DFT results

orthorhombic Nb<sub>2</sub>Ba<sub>2</sub>O<sub>7</sub> in Cmc2<sub>1</sub> was studied in DFT (r2SCAN) (remark: signs depend on the cell's orientation), where its d15 coefficient equals -66.6 pC/N, its d24 coefficient equals -29.4 pC/N, its d31 coefficient equals 31.3 pC/N, its d32 coefficient equals -21.7 pC/N and its d33 coefficient equals -69.4 pC/N.